Calculated properties

Compound & Symmetry & System & Theory & Remark & Result \\
\hline
Cd2OTe & I-42d & neutral Cd vacancy, 32-atom cell, from the pure elements & r²SCAN+D3(BJ) & - & formation energy 2.26 eV \\
La$_{3}$Co & Pnma, #62 & (100) face, d$_{slab}$ = 6.9 Å & DFT-PBEsol & - & surface energy 0.98 J/m2 \\
perovskite LiNiH$_{3}$ & - & F$_{\mathrm{H}}$ center, 1 out of 24 & DFT-HSE06 & doubtful: it includes the strain energy of another functional's geometry & substitution energy -2.19 eV \\
NdCoSi3 & I4mm & - & DFT-HSE06 & doubtful: the cell isn't fully relaxed & density of states within about 0.4 eV of the Fermi level 0.575 states/eV per atom; spin polarisation near the Fermi level 59.14 %; largest spin moment on one atom 3.234 μB \\